DFT results

the Σ3 (111) symmetric tilt grain boundary about the [1-10] axis in CsCl-type RuAl, with Mg substituting for Al (areal solute density 1.62 atoms/nm²) was studied in PBEsol (remark: not checked against measurements), where its segregation energy at the most favourable site relative to the corresponding bulk RuAl site, negative if bound equals -1.00 eV.